Computed values

scalar-relativistic Hartree-Fock predicts that an isolated system of one neutral palladium atom and one neutral tungsten atom (unrestricted formalism, lowest electronic state obtained) (remark: unlike r2SCAN's) has a net unpaired electron count at an internuclear distance of 1.4 Å of 4 and a net unpaired electron count at an internuclear distance of 1.5 Å of 4.

scalar-relativistic r²SCAN predicts that an isolated system of one neutral oxygen atom and one neutral gold atom (unrestricted formalism, lowest electronic state obtained) has a net unpaired electron count at an internuclear distance of 0.2 Å of 1, a net unpaired electron count at an internuclear distance of 0.25 Å of 1, a net unpaired electron count at an internuclear distance of 0.3 Å of 1, a net unpaired electron count at an internuclear distance of 0.35 Å of 1, a net unpaired electron count at an internuclear distance of 0.4 Å of 1 and a net unpaired electron count at an internuclear distance of 0.45 Å of 1.

scalar-relativistic MP2 gives an isolated system of one neutral manganese atom and one neutral tantalum atom (unrestricted formalism, lowest electronic state obtained) (remark: unlike r2SCAN's) a net unpaired electron count at an internuclear distance of 0.4 Å of 2 and a net unpaired electron count at an internuclear distance of 0.7 Å of 0.00.

scalar-relativistic Hartree-Fock gives an isolated system of one neutral cobalt atom and one neutral antimony atom (unrestricted formalism, lowest electronic state obtained) (remark: unlike r2SCAN's) a net unpaired electron count at an internuclear distance of 0.35 Å of 4, a net unpaired electron count at an internuclear distance of 1.3 Å of 4, a net unpaired electron count at an internuclear distance of 1.4 Å of 4, a net unpaired electron count at an internuclear distance of 1.5 Å of 4, a net unpaired electron count at an internuclear distance of 1.6 Å of 4 and a net unpaired electron count at an internuclear distance of 2.2 Å of 2.

scalar-relativistic r²SCAN gives an isolated pair of neutral Ru and In atoms (lowest electronic state found, spin-unrestricted) a net unpaired electron count at an internuclear distance of 0.35 Å of 3, a net unpaired electron count at an internuclear distance of 0.4 Å of 3, a net unpaired electron count at an internuclear distance of 0.45 Å of 5, a net unpaired electron count at an internuclear distance of 0.5 Å of 5, a net unpaired electron count at an internuclear distance of 0.6 Å of 1 and a net unpaired electron count at an internuclear distance of 0.7 Å of 1.

scalar-relativistic r²SCAN gives an isolated system of one neutral rubidium atom and one neutral lead atom (unrestricted formalism, lowest electronic state obtained) a net unpaired electron count at an internuclear distance of 2.4 Å of 3, a net unpaired electron count at an internuclear distance of 2.6 Å of 3 and a net unpaired electron count at an internuclear distance of 2.8 Å of 3.

scalar-relativistic r²SCAN gives an isolated system of one neutral manganese atom and one neutral cobalt atom (unrestricted formalism, lowest electronic state obtained) a net unpaired electron count at an internuclear distance of 1.2 Å of 2, a net unpaired electron count at an internuclear distance of 1.3 Å of 2, a net unpaired electron count at an internuclear distance of 1.4 Å of 4, a net unpaired electron count at an internuclear distance of 1.5 Å of 4, a net unpaired electron count at an internuclear distance of 1.6 Å of 4 and a net unpaired electron count at an internuclear distance of 1.8 Å of 6.

scalar-relativistic ωB97M-V predicts that an isolated pair of neutral Zr and Tl atoms (lowest electronic state found, spin-unrestricted) (remark: unlike r2SCAN's) has a net unpaired electron count at an internuclear distance of 2.2 Å of 1 and a net unpaired electron count at an internuclear distance of 2.6 Å of 3.

scalar-relativistic Hartree-Fock predicts that an isolated system of one neutral argon atom and one neutral zirconium atom (unrestricted formalism, lowest electronic state obtained) (remark: unlike r2SCAN's) has a net unpaired electron count at an internuclear distance of 0.4 Å of 2, a net unpaired electron count at an internuclear distance of 0.45 Å of 2, a net unpaired electron count at an internuclear distance of 0.5 Å of 2, a net unpaired electron count at an internuclear distance of 0.9 Å of 4, a net unpaired electron count at an internuclear distance of 1 Å of 4 and a net unpaired electron count at an internuclear distance of 1.1 Å of 6.

scalar-relativistic r²SCAN predicts that an isolated system of one neutral silicon atom and one neutral xenon atom (unrestricted formalism, lowest electronic state obtained) has a net unpaired electron count at an internuclear distance of 2 Å of 2, a net unpaired electron count at an internuclear distance of 2.2 Å of 2, a net unpaired electron count at an internuclear distance of 2.4 Å of 2, a net unpaired electron count at an internuclear distance of 2.6 Å of 2 and a net unpaired electron count at an internuclear distance of 2.8 Å of 2.

scalar-relativistic Hartree-Fock predicts that an isolated system of one neutral cobalt atom and one neutral yttrium atom (unrestricted formalism, lowest electronic state obtained) (remark: unlike r2SCAN's) has a net unpaired electron count at an internuclear distance of 1.8 Å of 2 and a net unpaired electron count at an internuclear distance of 2 Å of 2.

scalar-relativistic r²SCAN gives an isolated pair of neutral Cs and Re atoms (lowest electronic state found, spin-unrestricted) (remark: spin-contaminated, so the true ground state's may differ) a net unpaired electron count at an internuclear distance of 0.7 Å of 2, a net unpaired electron count at an internuclear distance of 1.8 Å of 0.00 and a net unpaired electron count at an internuclear distance of 2 Å of 0.00.

scalar-relativistic r²SCAN predicts that an isolated system of one neutral silicon atom and one neutral chromium atom (unrestricted formalism, lowest electronic state obtained) has a net unpaired electron count at an internuclear distance of 0.45 Å of 0.00, a net unpaired electron count at an internuclear distance of 0.5 Å of 0.00, a net unpaired electron count at an internuclear distance of 0.6 Å of 0.00, a net unpaired electron count at an internuclear distance of 0.9 Å of 2, a net unpaired electron count at an internuclear distance of 1 Å of 2 and a net unpaired electron count at an internuclear distance of 1.1 Å of 4.

scalar-relativistic r²SCAN predicts that an isolated system of one neutral molybdenum atom and one neutral tellurium atom (unrestricted formalism, lowest electronic state obtained) (remark: spin-contaminated, so the true ground state's may differ) has a net unpaired electron count at an internuclear distance of 0.45 Å of 2, a net unpaired electron count at an internuclear distance of 1.5 Å of 0.00, a net unpaired electron count at an internuclear distance of 1.6 Å of 0.00 and a net unpaired electron count at an internuclear distance of 2.4 Å of 4.

scalar-relativistic r²SCAN predicts that an isolated system of one neutral oxygen atom and one neutral nickel atom (unrestricted formalism, lowest electronic state obtained) has a net unpaired electron count at an internuclear distance of 0.125 Å of 0.00, a net unpaired electron count at an internuclear distance of 0.15 Å of 0.00, a net unpaired electron count at an internuclear distance of 0.2 Å of 0.00, a net unpaired electron count at an internuclear distance of 0.25 Å of 0.00, a net unpaired electron count at an internuclear distance of 0.3 Å of 0.00 and a net unpaired electron count at an internuclear distance of 0.35 Å of 0.00.

scalar-relativistic r²SCAN predicts that an isolated pair of neutral In and Os atoms (lowest electronic state found, spin-unrestricted) has a net unpaired electron count at an internuclear distance of 1.8 Å of 3, a net unpaired electron count at an internuclear distance of 2 Å of 3, a net unpaired electron count at an internuclear distance of 2.2 Å of 3 and a net unpaired electron count at an internuclear distance of 2.4 Å of 3.

scalar-relativistic r²SCAN gives an isolated pair of neutral H and Te atoms (lowest electronic state found, spin-unrestricted) a net unpaired electron count at an internuclear distance of 1.2 Å of 1, a net unpaired electron count at an internuclear distance of 1.3 Å of 1 and a net unpaired electron count at an internuclear distance of 1.4 Å of 1.

scalar-relativistic r²SCAN gives an isolated system of one neutral germanium atom and one neutral cesium atom (unrestricted formalism, lowest electronic state obtained) a net unpaired electron count at an internuclear distance of 0.3 Å of 3, a net unpaired electron count at an internuclear distance of 0.35 Å of 1, a net unpaired electron count at an internuclear distance of 0.4 Å of 3, a net unpaired electron count at an internuclear distance of 0.45 Å of 3, a net unpaired electron count at an internuclear distance of 0.6 Å of 5 and a net unpaired electron count at an internuclear distance of 0.7 Å of 3.

scalar-relativistic ωB97M-V gives an isolated pair of neutral Zn and Se atoms (lowest electronic state found, spin-unrestricted) (remark: unlike r2SCAN's) a net unpaired electron count at an internuclear distance of 0.5 Å of 0.00.

scalar-relativistic r²SCAN gives an isolated system of one neutral nickel atom and one neutral arsenic atom (unrestricted formalism, lowest electronic state obtained) a net unpaired electron count at an internuclear distance of 2 Å of 3.

scalar-relativistic r²SCAN predicts that an isolated system of one neutral vanadium atom and one neutral strontium atom (unrestricted formalism, lowest electronic state obtained) has a net unpaired electron count at an internuclear distance of 1.2 Å of 3, a net unpaired electron count at an internuclear distance of 1.3 Å of 3, a net unpaired electron count at an internuclear distance of 1.4 Å of 3, a net unpaired electron count at an internuclear distance of 1.5 Å of 3, a net unpaired electron count at an internuclear distance of 1.6 Å of 5 and a net unpaired electron count at an internuclear distance of 1.8 Å of 5.

scalar-relativistic Hartree-Fock gives an isolated system of one neutral boron atom and one neutral niobium atom (unrestricted formalism, lowest electronic state obtained) (remark: unlike r2SCAN's) a net unpaired electron count at an internuclear distance of 0.7 Å of 2, a net unpaired electron count at an internuclear distance of 0.8 Å of 2 and a net unpaired electron count at an internuclear distance of 0.9 Å of 2.

scalar-relativistic MP2 predicts that an isolated pair of neutral B and Ar atoms (lowest electronic state found, spin-unrestricted) (remark: unlike r2SCAN's) has a net unpaired electron count at an internuclear distance of 0.7 Å of 1.

scalar-relativistic r²SCAN predicts that an isolated system of one neutral cobalt atom and one neutral copper atom (unrestricted formalism, lowest electronic state obtained) has a net unpaired electron count at an internuclear distance of 1.5 Å of 2, a net unpaired electron count at an internuclear distance of 1.6 Å of 2, a net unpaired electron count at an internuclear distance of 1.8 Å of 2 and a net unpaired electron count at an internuclear distance of 2 Å of 2.